Relaxed structures from a DFT study of NH2 adsorbed on Ir(111) precovered with 2.5 Me-amd per nm²

They can include metastable forms and reference structures, such as a clean host or a free molecule. Learned potentials proposed many of the starting structures, and made any amorphous part.

A slab (C16H38Ir150N9), relaxed in rev-vdW-DF2 with the first 100 atoms held:
213
Lattice="13.643 0 0 -6.8215 11.8152 0 0 0 30" pbc="T T F"
Ir 1.364 0.788 6
Ir 4.093 0.788 6
Ir 6.821 0.788 6
Ir 9.55 0.788 6
Ir 12.279 0.788 6
Ir 0 3.151 6
Ir 2.729 3.151 6
Ir 5.457 3.151 6
Ir 8.186 3.151 6
Ir 10.914 3.151 6
Ir -1.364 5.514 6
Ir 1.364 5.514 6
Ir 4.093 5.514 6
Ir 6.822 5.514 6
Ir 9.55 5.514 6
Ir -2.729 7.877 6
Ir 0 7.877 6
Ir 2.729 7.877 6
Ir 5.457 7.877 6
Ir 8.186 7.877 6
Ir -4.093 10.24 6
Ir -1.364 10.24 6
Ir 1.364 10.24 6
Ir 4.093 10.24 6
Ir 6.822 10.24 6
Ir 0 0 8.228
Ir 2.729 0 8.228
Ir 5.457 0 8.228
Ir 8.186 0 8.228
Ir 10.914 0 8.228
Ir -1.364 2.363 8.228
Ir 1.364 2.363 8.228
Ir 4.093 2.363 8.228
Ir 6.822 2.363 8.228
Ir 9.55 2.363 8.228
Ir -2.729 4.726 8.228
Ir 0 4.726 8.228
Ir 2.729 4.726 8.228
Ir 5.457 4.726 8.228
Ir 8.186 4.726 8.228
Ir -4.093 7.089 8.228
Ir -1.364 7.089 8.228
Ir 1.364 7.089 8.228
Ir 4.093 7.089 8.228
Ir 6.821 7.089 8.228
Ir -5.457 9.452 8.228
Ir -2.729 9.452 8.228
Ir 0 9.452 8.228
Ir 2.729 9.452 8.228
Ir 5.457 9.452 8.228
Ir 0 1.575 10.456
Ir 2.729 1.575 10.456
Ir 5.457 1.575 10.456
Ir 8.186 1.575 10.456
Ir 10.914 1.575 10.456
Ir -1.364 3.938 10.456
Ir 1.364 3.938 10.456
Ir 4.093 3.938 10.456
Ir 6.822 3.938 10.456
Ir 9.55 3.938 10.456
Ir -2.729 6.301 10.456
Ir 0 6.301 10.456
Ir 2.729 6.301 10.456
Ir 5.457 6.301 10.456
Ir 8.186 6.301 10.456
Ir -4.093 8.665 10.456
Ir -1.364 8.665 10.456
Ir 1.364 8.665 10.456
Ir 4.093 8.665 10.456
Ir 6.821 8.665 10.456
Ir -5.457 11.027 10.456
Ir -2.729 11.027 10.456
Ir 0 11.027 10.456
Ir 2.729 11.027 10.456
Ir 5.457 11.027 10.456
Ir 1.364 0.788 12.684
Ir 4.093 0.788 12.684
Ir 6.821 0.788 12.684
Ir 9.55 0.788 12.684
Ir 12.279 0.788 12.684
Ir 0 3.151 12.684
Ir 2.729 3.151 12.684
Ir 5.457 3.151 12.684
Ir 8.186 3.151 12.684
Ir 10.914 3.151 12.684
Ir -1.364 5.514 12.684
Ir 1.364 5.514 12.684
Ir 4.093 5.514 12.684
Ir 6.822 5.514 12.684
Ir 9.55 5.514 12.684
Ir -2.729 7.877 12.684
Ir 0 7.877 12.684
Ir 2.729 7.877 12.684
Ir 5.457 7.877 12.684
Ir 8.186 7.877 12.684
Ir -4.093 10.24 12.684
Ir -1.364 10.24 12.684
Ir 1.364 10.24 12.684
Ir 4.093 10.24 12.684
Ir 6.822 10.24 12.684
Ir 8.19 0.007 14.891
Ir 13.64 0 14.908
Ir 1.348 2.346 14.916
Ir 4.113 2.351 14.918
Ir 9.55 2.367 14.88
Ir -2.726 4.745 14.904
Ir -0.003 4.717 14.88
Ir 2.727 4.734 14.907
Ir 5.461 4.721 14.884
Ir 8.184 4.745 14.905
Ir -4.09 7.09 14.902
Ir -1.381 7.081 14.913
Ir 1.363 7.085 14.912
Ir 4.08 7.074 14.909
Ir 6.836 7.082 14.916
Ir 0.014 9.439 14.913
Ir 2.717 9.432 14.895
Ir -5.457 9.453 14.88
Ir -2.719 9.47 14.91
Ir 5.459 9.466 14.913
Ir -4.073 11.808 14.914
Ir -1.36 11.813 14.909
Ir 4.112 11.812 14.925
Ir 6.83 2.337 14.957
Ir 12.278 2.336 14.951
Ir 9.541 3.97 17.03
Ir -4.098 8.692 17.047
Ir 4.121 8.658 17.046
Ir 2.715 10.966 17.028
Ir 2.712 1.595 17.057
Ir 10.868 1.615 17.135
Ir 1.355 3.945 17.056
Ir 4.094 3.94 17.056
Ir -1.363 3.95 17.064
Ir 6.814 3.957 17.063
Ir -0.024 6.274 17.052
Ir 5.455 6.29 17.061
Ir -1.361 8.668 17.059
Ir 6.831 8.675 17.065
Ir -5.44 11.007 17.055
Ir 0.025 11.008 17.053
Ir -0.011 1.574 17.191
Ir 5.45 1.577 17.196
Ir 8.21 1.576 17.163
Ir -2.73 6.304 17.198
Ir 2.73 6.301 17.205
Ir 8.181 6.309 17.206
Ir 1.37 8.646 17.194
Ir -2.733 11.039 17.196
Ir 5.46 11.02 17.198
N 9.56 1.544 18.793
N -0.032 1.365 19.246
N 5.368 1.399 19.254
N -2.904 6.327 19.254
N 8.397 6.336 19.261
N 2.618 6.457 19.263
N 1.477 8.503 19.257
N -2.628 11.188 19.253
N 5.569 11.182 19.25
H 9.6 0.693 19.362
H 9.561 2.381 19.384
H 6.078 3.355 19.428
H 3.305 4.489 19.428
H -0.865 5.896 19.426
H 6.347 5.999 19.445
H -3.998 9.619 19.428
H 0.17 10.124 19.419
H 0.65 3.325 19.466
H 4.14 9.676 19.461
C 4.862 0.338 19.894
C 13.125 0.294 19.88
C 9.571 6.436 19.896
C 2.115 7.519 19.903
C 0.661 2.381 20.032
C -1.675 6.31 20.046
C 0.889 9.579 20.049
C 4.955 10.125 20.049
C 5.977 2.457 20.056
C 3.186 5.376 20.068
C 7.179 6.362 20.065
C -3.249 10.132 20.05
H 1.724 2.114 20.197
H -1.364 7.331 20.345
H 5.671 9.313 20.28
H 6.994 2.182 20.397
H 6.919 7.389 20.385
H -2.509 9.373 20.369
H 1.649 10.311 20.389
H 4.186 5.635 20.464
H 5.357 2.719 20.932
H 2.526 5.102 20.909
H -1.772 5.677 20.945
H 0.347 9.193 20.931
H -3.766 10.535 20.939
H 0.169 2.561 21.003
H 7.257 5.712 20.955
H 4.531 10.514 20.992
C 13.449 0.099 21.348
C 5.071 0.22 21.39
C 9.569 6.697 21.388
C 2.293 7.62 21.404
H 0.791 0.52 21.581
H 6.652 10.848 21.6
H 6.021 0.678 21.687
H 3.215 7.12 21.723
H -3.157 7.207 21.701
H 8.72 7.332 21.668
H 2.351 8.665 21.724
H -1.73 10.986 21.702
H 1.454 7.149 21.944
H 12.711 0.586 22.007
H 4.268 0.724 21.955
H 9.489 5.761 21.967

A slab (C16H38Ir150N9), relaxed in rev-vdW-DF2 with the first 100 atoms held:
213
Lattice="13.643 0 0 -6.8215 11.8152 0 0 0 30" pbc="T T F"
Ir 1.364 0.788 6
Ir 4.093 0.788 6
Ir 6.821 0.788 6
Ir 9.55 0.788 6
Ir 12.279 0.788 6
Ir 0 3.151 6
Ir 2.729 3.151 6
Ir 5.457 3.151 6
Ir 8.186 3.151 6
Ir 10.914 3.151 6
Ir -1.364 5.514 6
Ir 1.364 5.514 6
Ir 4.093 5.514 6
Ir 6.822 5.514 6
Ir 9.55 5.514 6
Ir -2.729 7.877 6
Ir 0 7.877 6
Ir 2.729 7.877 6
Ir 5.457 7.877 6
Ir 8.186 7.877 6
Ir -4.093 10.24 6
Ir -1.364 10.24 6
Ir 1.364 10.24 6
Ir 4.093 10.24 6
Ir 6.822 10.24 6
Ir 0 0 8.228
Ir 2.729 0 8.228
Ir 5.457 0 8.228
Ir 8.186 0 8.228
Ir 10.914 0 8.228
Ir -1.364 2.363 8.228
Ir 1.364 2.363 8.228
Ir 4.093 2.363 8.228
Ir 6.822 2.363 8.228
Ir 9.55 2.363 8.228
Ir -2.729 4.726 8.228
Ir 0 4.726 8.228
Ir 2.729 4.726 8.228
Ir 5.457 4.726 8.228
Ir 8.186 4.726 8.228
Ir -4.093 7.089 8.228
Ir -1.364 7.089 8.228
Ir 1.364 7.089 8.228
Ir 4.093 7.089 8.228
Ir 6.821 7.089 8.228
Ir -5.457 9.452 8.228
Ir -2.729 9.452 8.228
Ir 0 9.452 8.228
Ir 2.729 9.452 8.228
Ir 5.457 9.452 8.228
Ir 0 1.575 10.456
Ir 2.729 1.575 10.456
Ir 5.457 1.575 10.456
Ir 8.186 1.575 10.456
Ir 10.914 1.575 10.456
Ir -1.364 3.938 10.456
Ir 1.364 3.938 10.456
Ir 4.093 3.938 10.456
Ir 6.822 3.938 10.456
Ir 9.55 3.938 10.456
Ir -2.729 6.301 10.456
Ir 0 6.301 10.456
Ir 2.729 6.301 10.456
Ir 5.457 6.301 10.456
Ir 8.186 6.301 10.456
Ir -4.093 8.665 10.456
Ir -1.364 8.665 10.456
Ir 1.364 8.665 10.456
Ir 4.093 8.665 10.456
Ir 6.821 8.665 10.456
Ir -5.457 11.027 10.456
Ir -2.729 11.027 10.456
Ir 0 11.027 10.456
Ir 2.729 11.027 10.456
Ir 5.457 11.027 10.456
Ir 1.364 0.788 12.684
Ir 4.093 0.788 12.684
Ir 6.821 0.788 12.684
Ir 9.55 0.788 12.684
Ir 12.279 0.788 12.684
Ir 0 3.151 12.684
Ir 2.729 3.151 12.684
Ir 5.457 3.151 12.684
Ir 8.186 3.151 12.684
Ir 10.914 3.151 12.684
Ir -1.364 5.514 12.684
Ir 1.364 5.514 12.684
Ir 4.093 5.514 12.684
Ir 6.822 5.514 12.684
Ir 9.55 5.514 12.684
Ir -2.729 7.877 12.684
Ir 0 7.877 12.684
Ir 2.729 7.877 12.684
Ir 5.457 7.877 12.684
Ir 8.186 7.877 12.684
Ir -4.093 10.24 12.684
Ir -1.364 10.24 12.684
Ir 1.364 10.24 12.684
Ir 4.093 10.24 12.684
Ir 6.822 10.24 12.684
Ir 5.449 0.019 14.906
Ir 8.183 0.005 14.868
Ir 1.362 2.359 14.887
Ir 4.089 2.362 14.909
Ir 6.804 2.357 14.911
Ir 9.546 2.388 14.918
Ir 12.277 2.359 14.881
Ir 0.005 4.748 14.913
Ir 2.741 4.723 14.923
Ir 5.44 4.716 14.908
Ir 8.184 4.727 14.905
Ir 10.899 4.72 14.913
Ir -1.347 7.082 14.914
Ir 1.365 7.089 14.911
Ir 4.093 7.114 14.915
Ir 6.839 7.072 14.9
Ir 9.536 7.096 14.944
Ir -2.74 9.441 14.905
Ir 0.017 9.445 14.909
Ir 2.724 9.433 14.939
Ir -5.45 9.452 14.911
Ir 5.459 9.451 14.882
Ir -4.111 11.803 14.912
Ir 4.1 11.81 14.891
Ir 6.819 11.794 14.944
Ir 6.816 3.935 17.041
Ir -2.706 6.301 17.047
Ir 6.84 8.622 17.024
Ir -1.367 8.692 17.046
Ir 0.002 11.04 17.049
Ir 2.68 11.084 17.036
Ir -0.016 1.593 17.069
Ir 2.691 1.57 17.061
Ir 8.183 1.567 17.063
Ir 10.918 1.567 17.066
Ir -1.353 3.915 17.058
Ir 1.352 3.919 17.071
Ir 2.756 6.306 17.057
Ir 5.449 6.302 17.055
Ir -2.708 11.047 17.051
Ir 5.439 11.007 17.138
Ir 5.456 1.587 17.199
Ir 4.088 3.937 17.193
Ir 9.56 3.932 17.192
Ir -0.005 6.301 17.191
Ir 8.184 6.278 17.191
Ir -4.067 8.693 17.188
Ir 1.339 8.669 17.209
Ir 4.129 8.661 17.181
Ir -5.441 11.023 17.19
N 4.803 9.869 18.786
N 8.105 6.017 19.24
N 0.071 6.431 19.247
N -4.003 8.921 19.242
N 5.334 1.741 19.253
N 4.171 3.773 19.25
N 9.416 4.079 19.25
N 1.203 8.482 19.27
N -5.335 10.845 19.257
H 6.739 0.215 19.449
H -1.313 4.875 19.394
H -3.064 7.065 19.44
H 5.556 9.477 19.36
H 4.093 10.305 19.378
H 0 0.479 19.485
H 10.923 2.656 19.506
H 3.484 5.736 19.452
H 7.256 7.9 19.48
H 1.857 10.454 19.46
C 4.647 2.697 19.888
C 8.599 4.941 19.866
C 0.7 7.412 19.901
C -4.533 9.972 19.88
C 0.857 0.085 20.049
C 5.939 0.674 20.046
C 10.039 3.025 20.047
C 3.505 4.805 20.039
C -0.568 5.375 20.03
C 7.266 6.933 20.004
C -3.144 8.012 19.996
H 6.218 6.576 20.057
H -2.117 8.417 20.098
C 1.692 9.577 20.103
H 1.547 0.933 20.225
H 9.361 2.16 20.183
H 2.455 4.531 20.258
H -1.612 11.689 20.281
H 0.154 4.6 20.351
H 2.649 9.324 20.601
H -1.093 5.776 20.915
H 0.961 9.862 20.88
H 6.386 1.054 20.98
H 10.369 3.395 21.033
H 4.035 5.011 20.985
H 7.652 7.098 21.025
H -3.554 7.788 20.996
H -6.337 11.522 21.017
C 8.181 4.67 21.297
C -4.184 10.192 21.338
C 4.37 2.545 21.371
C 0.856 7.31 21.404
H 8.239 3.6 21.523
H 7.144 4.991 21.455
H -3.144 9.898 21.528
H 3.39 2.967 21.623
H -4.29 11.246 21.613
H 4.364 1.489 21.661
H 0.895 6.263 21.724
H 1.78 7.797 21.736
H 0.017 7.792 21.934
H 5.126 3.059 21.989
H 8.813 5.206 22.027
H -4.825 9.599 22.011

A slab (C16H38Ir150N9), relaxed in rev-vdW-DF2 with the first 100 atoms held:
213
Lattice="13.643 0 0 -6.8215 11.8152 0 0 0 30" pbc="T T F"
Ir 1.364 0.788 6
Ir 4.093 0.788 6
Ir 6.821 0.788 6
Ir 9.55 0.788 6
Ir 12.279 0.788 6
Ir 0 3.151 6
Ir 2.729 3.151 6
Ir 5.457 3.151 6
Ir 8.186 3.151 6
Ir 10.914 3.151 6
Ir -1.364 5.514 6
Ir 1.364 5.514 6
Ir 4.093 5.514 6
Ir 6.822 5.514 6
Ir 9.55 5.514 6
Ir -2.729 7.877 6
Ir 0 7.877 6
Ir 2.729 7.877 6
Ir 5.457 7.877 6
Ir 8.186 7.877 6
Ir -4.093 10.24 6
Ir -1.364 10.24 6
Ir 1.364 10.24 6
Ir 4.093 10.24 6
Ir 6.822 10.24 6
Ir 0 0 8.228
Ir 2.729 0 8.228
Ir 5.457 0 8.228
Ir 8.186 0 8.228
Ir 10.914 0 8.228
Ir -1.364 2.363 8.228
Ir 1.364 2.363 8.228
Ir 4.093 2.363 8.228
Ir 6.822 2.363 8.228
Ir 9.55 2.363 8.228
Ir -2.729 4.726 8.228
Ir 0 4.726 8.228
Ir 2.729 4.726 8.228
Ir 5.457 4.726 8.228
Ir 8.186 4.726 8.228
Ir -4.093 7.089 8.228
Ir -1.364 7.089 8.228
Ir 1.364 7.089 8.228
Ir 4.093 7.089 8.228
Ir 6.821 7.089 8.228
Ir -5.457 9.452 8.228
Ir -2.729 9.452 8.228
Ir 0 9.452 8.228
Ir 2.729 9.452 8.228
Ir 5.457 9.452 8.228
Ir 0 1.575 10.456
Ir 2.729 1.575 10.456
Ir 5.457 1.575 10.456
Ir 8.186 1.575 10.456
Ir 10.914 1.575 10.456
Ir -1.364 3.938 10.456
Ir 1.364 3.938 10.456
Ir 4.093 3.938 10.456
Ir 6.822 3.938 10.456
Ir 9.55 3.938 10.456
Ir -2.729 6.301 10.456
Ir 0 6.301 10.456
Ir 2.729 6.301 10.456
Ir 5.457 6.301 10.456
Ir 8.186 6.301 10.456
Ir -4.093 8.665 10.456
Ir -1.364 8.665 10.456
Ir 1.364 8.665 10.456
Ir 4.093 8.665 10.456
Ir 6.821 8.665 10.456
Ir -5.457 11.027 10.456
Ir -2.729 11.027 10.456
Ir 0 11.027 10.456
Ir 2.729 11.027 10.456
Ir 5.457 11.027 10.456
Ir 1.364 0.788 12.684
Ir 4.093 0.788 12.684
Ir 6.821 0.788 12.684
Ir 9.55 0.788 12.684
Ir 12.279 0.788 12.684
Ir 0 3.151 12.684
Ir 2.729 3.151 12.684
Ir 5.457 3.151 12.684
Ir 8.186 3.151 12.684
Ir 10.914 3.151 12.684
Ir -1.364 5.514 12.684
Ir 1.364 5.514 12.684
Ir 4.093 5.514 12.684
Ir 6.822 5.514 12.684
Ir 9.55 5.514 12.684
Ir -2.729 7.877 12.684
Ir 0 7.877 12.684
Ir 2.729 7.877 12.684
Ir 5.457 7.877 12.684
Ir 8.186 7.877 12.684
Ir -4.093 10.24 12.684
Ir -1.364 10.24 12.684
Ir 1.364 10.24 12.684
Ir 4.093 10.24 12.684
Ir 6.822 10.24 12.684
Ir -0.005 0.016 14.913
Ir 2.728 0.002 14.883
Ir 10.914 0.004 14.889
Ir 4.11 2.349 14.918
Ir 6.824 2.339 14.949
Ir 1.349 2.353 14.914
Ir 9.547 2.366 14.883
Ir -2.707 4.717 14.907
Ir -0.011 4.709 14.914
Ir 2.732 4.739 14.91
Ir 5.464 4.719 14.881
Ir 8.189 4.746 14.907
Ir -4.094 7.09 14.903
Ir -1.359 7.092 14.876
Ir 1.383 7.072 14.905
Ir 4.098 7.088 14.906
Ir 6.839 7.081 14.913
Ir -5.444 9.442 14.912
Ir -2.738 9.441 14.914
Ir 2.746 9.432 14.899
Ir 5.447 9.44 14.914
Ir -0.001 9.471 14.914
Ir -1.357 11.812 14.912
Ir 1.347 11.814 14.926
Ir 12.263 2.352 14.955
Ir 9.556 4.002 17.038
Ir -2.692 6.307 17.047
Ir 1.336 8.659 17.044
Ir 2.738 10.967 17.025
Ir 2.729 1.566 17.066
Ir 8.225 1.622 17.141
Ir 10.867 1.558 17.141
Ir 1.401 3.937 17.05
Ir 4.102 3.947 17.06
Ir 6.818 3.946 17.062
Ir -0.011 6.317 17.059
Ir 5.475 6.273 17.052
Ir -1.357 8.647 17.067
Ir 6.802 8.685 17.055
Ir -5.456 11.027 17.058
Ir -2.761 11.026 17.05
Ir 5.451 11.026 17.062
Ir 0.006 1.583 17.198
Ir 5.459 1.568 17.195
Ir -1.353 3.948 17.193
Ir 2.726 6.298 17.196
Ir 8.171 6.316 17.203
Ir -4.106 8.667 17.195
Ir 4.086 8.652 17.196
Ir -0.002 11.021 17.196
N 9.55 1.549 18.792
N 2.805 6.465 19.25
N -4.147 8.486 19.25
N 5.525 1.365 19.254
N -0.088 1.759 19.257
N -1.265 3.788 19.253
N 8.264 6.494 19.26
N 4.053 8.445 19.251
N -0.079 11.179 19.251
H 1.236 0.151 19.421
H 9.517 0.701 19.367
H 9.568 2.39 19.379
H 4.791 3.309 19.449
H 1.318 5.01 19.432
H 6.788 5.03 19.45
H -1.968 5.75 19.421
H 1.391 9.704 19.432
H -3.355 10.411 19.429
H 4.811 10.377 19.46
C 6.044 0.31 19.892
C -0.741 2.736 19.896
C 3.531 7.389 19.887
C 8.97 7.438 19.894
C 4.851 2.388 20.049
C 2.11 5.457 20.049
C 4.774 9.441 20.038
C -3.451 9.499 20.038
C 0.591 10.148 20.043
C 0.551 0.721 20.064
C -1.862 4.856 20.053
C 7.576 5.488 20.065
H 5.824 9.135 20.221
H 3.81 2.094 20.294
H -2.427 9.173 20.303
H -0.097 9.325 20.32
H 2.785 4.638 20.362
H 10.769 4.588 20.413
H 8.259 4.673 20.38
H 13.458 0.004 20.476
H 1.141 1.151 20.893
H -1.232 5.128 20.919
H 1.635 5.901 20.942
H 5.397 2.618 20.98
H 7.099 5.927 20.958
H 4.277 9.649 21.001
H -4.003 9.759 20.959
H 1.05 10.563 20.958
C 5.803 0.168 21.381
C -0.903 2.643 21.4
C 3.797 7.222 21.369
C 9.207 7.309 21.385
H 4.809 0.549 21.646
H 4.799 7.588 21.622
H -3.433 7.668 21.646
H 12.703 1.599 21.727
H 11.815 3.13 21.727
H 3.743 6.167 21.659
H 9.13 6.267 21.71
H -0.97 10.934 21.69
H -0.065 3.129 21.928
H 6.543 0.731 21.975
H 3.071 7.779 21.986
H 8.48 7.9 21.968

A slab (C16H38Ir150N9), relaxed in rev-vdW-DF2 with the first 100 atoms held:
213
Lattice="13.643 0 0 -6.8215 11.8152 0 0 0 30" pbc="T T F"
Ir 1.364 0.788 6
Ir 4.093 0.788 6
Ir 6.821 0.788 6
Ir 9.55 0.788 6
Ir 12.279 0.788 6
Ir 0 3.151 6
Ir 2.729 3.151 6
Ir 5.457 3.151 6
Ir 8.186 3.151 6
Ir 10.914 3.151 6
Ir -1.364 5.514 6
Ir 1.364 5.514 6
Ir 4.093 5.514 6
Ir 6.822 5.514 6
Ir 9.55 5.514 6
Ir -2.729 7.877 6
Ir 0 7.877 6
Ir 2.729 7.877 6
Ir 5.457 7.877 6
Ir 8.186 7.877 6
Ir -4.093 10.24 6
Ir -1.364 10.24 6
Ir 1.364 10.24 6
Ir 4.093 10.24 6
Ir 6.822 10.24 6
Ir 0 0 8.228
Ir 2.729 0 8.228
Ir 5.457 0 8.228
Ir 8.186 0 8.228
Ir 10.914 0 8.228
Ir -1.364 2.363 8.228
Ir 1.364 2.363 8.228
Ir 4.093 2.363 8.228
Ir 6.822 2.363 8.228
Ir 9.55 2.363 8.228
Ir -2.729 4.726 8.228
Ir 0 4.726 8.228
Ir 2.729 4.726 8.228
Ir 5.457 4.726 8.228
Ir 8.186 4.726 8.228
Ir -4.093 7.089 8.228
Ir -1.364 7.089 8.228
Ir 1.364 7.089 8.228
Ir 4.093 7.089 8.228
Ir 6.821 7.089 8.228
Ir -5.457 9.452 8.228
Ir -2.729 9.452 8.228
Ir 0 9.452 8.228
Ir 2.729 9.452 8.228
Ir 5.457 9.452 8.228
Ir 0 1.575 10.456
Ir 2.729 1.575 10.456
Ir 5.457 1.575 10.456
Ir 8.186 1.575 10.456
Ir 10.914 1.575 10.456
Ir -1.364 3.938 10.456
Ir 1.364 3.938 10.456
Ir 4.093 3.938 10.456
Ir 6.822 3.938 10.456
Ir 9.55 3.938 10.456
Ir -2.729 6.301 10.456
Ir 0 6.301 10.456
Ir 2.729 6.301 10.456
Ir 5.457 6.301 10.456
Ir 8.186 6.301 10.456
Ir -4.093 8.665 10.456
Ir -1.364 8.665 10.456
Ir 1.364 8.665 10.456
Ir 4.093 8.665 10.456
Ir 6.821 8.665 10.456
Ir -5.457 11.027 10.456
Ir -2.729 11.027 10.456
Ir 0 11.027 10.456
Ir 2.729 11.027 10.456
Ir 5.457 11.027 10.456
Ir 1.364 0.788 12.684
Ir 4.093 0.788 12.684
Ir 6.821 0.788 12.684
Ir 9.55 0.788 12.684
Ir 12.279 0.788 12.684
Ir 0 3.151 12.684
Ir 2.729 3.151 12.684
Ir 5.457 3.151 12.684
Ir 8.186 3.151 12.684
Ir 10.914 3.151 12.684
Ir -1.364 5.514 12.684
Ir 1.364 5.514 12.684
Ir 4.093 5.514 12.684
Ir 6.822 5.514 12.684
Ir 9.55 5.514 12.684
Ir -2.729 7.877 12.684
Ir 0 7.877 12.684
Ir 2.729 7.877 12.684
Ir 5.457 7.877 12.684
Ir 8.186 7.877 12.684
Ir -4.093 10.24 12.684
Ir -1.364 10.24 12.684
Ir 1.364 10.24 12.684
Ir 4.093 10.24 12.684
Ir 6.822 10.24 12.684
Ir 10.917 0.003 14.89
Ir 1.362 2.359 14.888
Ir 4.101 2.374 14.914
Ir 9.553 2.362 14.882
Ir -2.724 4.728 14.9
Ir -0.017 4.714 14.914
Ir 2.742 4.714 14.907
Ir 5.461 4.72 14.912
Ir 8.166 4.721 14.905
Ir -4.077 7.08 14.909
Ir -1.375 7.074 14.909
Ir 1.359 7.099 14.909
Ir 4.096 7.085 14.88
Ir 6.827 7.107 14.91
Ir 0.003 9.448 14.907
Ir 2.71 9.437 14.894
Ir 5.477 9.443 14.915
Ir -5.459 9.452 14.905
Ir -2.724 9.453 14.881
Ir -6.807 11.803 14.916
Ir -4.101 11.804 14.915
Ir -1.344 11.807 14.919
Ir 1.349 11.814 14.925
Ir 6.839 2.372 14.956
Ir 12.258 2.369 14.95
Ir 9.531 3.989 17.023
Ir -4.068 8.665 17.048
Ir 2.765 10.972 17.022
Ir 5.441 1.545 17.057
Ir 0.002 1.573 17.061
Ir 2.724 1.577 17.067
Ir 8.217 1.6 17.145
Ir 1.363 3.933 17.056
Ir 0.024 6.304 17.057
Ir 2.737 6.301 17.051
Ir 5.449 6.33 17.05
Ir 8.182 6.312 17.057
Ir -1.391 8.66 17.053
Ir 4.086 8.653 17.058
Ir -2.725 11.015 17.07
Ir 5.436 11.043 17.062
Ir 10.891 1.571 17.156
Ir 4.086 3.936 17.2
Ir 6.799 3.946 17.198
Ir -1.356 3.955 17.2
Ir -2.719 6.309 17.198
Ir 1.37 8.66 17.196
Ir 6.81 8.676 17.195
Ir -5.461 11.027 17.203
Ir 0 11.021 17.196
N 9.56 1.504 18.786
N 1.19 8.778 19.248
N 6.9 8.828 19.25
N 0.115 10.858 19.25
H 9.556 0.639 19.337
N 4.263 3.941 19.262
N 6.605 4.003 19.262
N -1.49 4.103 19.259
N -2.629 6.15 19.258
N -5.529 10.832 19.255
H 2.072 0.944 19.43
H 9.595 2.323 19.398
H -0.139 2.518 19.424
H 2.191 4.191 19.402
H 8.648 4.395 19.412
H 5.493 7.291 19.41
H -3.275 8.131 19.434
H 6.413 1.052 19.465
H 2.504 7.173 19.47
C 5.432 3.923 19.907
C -2.136 5.085 19.899
C 0.522 9.748 19.88
C 7.582 9.784 19.893
C 6.356 0.12 20.048
C 1.685 7.65 20.03
C 6.225 7.808 20.049
C 1.933 0.053 20.06
C -0.857 3.056 20.061
C 3.038 3.949 20.062
C 7.812 4.111 20.073
C -3.225 7.222 20.053
H 0.901 6.88 20.175
H -1.535 11.753 20.267
H 12.055 2.307 20.422
H 6.933 7.043 20.421
H 9.383 6.977 20.361
H -3.884 11.558 20.406
H 2.833 2.962 20.519
H 8.068 3.155 20.573
H 1.318 0.339 20.931
H -0.306 3.473 20.922
H 3.074 4.714 20.858
H 7.72 4.89 20.85
H -2.624 7.457 20.95
H 5.679 8.248 20.902
H 6.903 0.271 20.995
H 2.081 7.968 21.009
C 0.179 9.569 21.346
C 5.438 3.803 21.417
C -2.33 4.978 21.399
C 7.772 9.672 21.392
H 0.021 8.509 21.575
H -0.743 10.106 21.595
H 11.275 3.93 21.716
H 10.377 5.458 21.707
H 7.724 8.629 21.72
H -4.895 10.074 21.688
H 4.555 3.265 21.776
H 6.324 3.262 21.767
H 5.442 4.797 21.898
H 6.998 10.234 21.941
H -1.508 5.463 21.952
H 0.977 9.94 22.011
